First-principles data

| Formula | Symmetry | Case | Functional | Result |
|---|---|---|---|---|
| TiTaMo2 | F-43m | - | HISS+SOC | V/N 16.0 Å3/atom |
| GaAl6P4As3 | R3m | +2% biaxial strain in the (11-20) plane | r2SCANh | computed lowest direct band-gap energy E_dir 2.354 eV |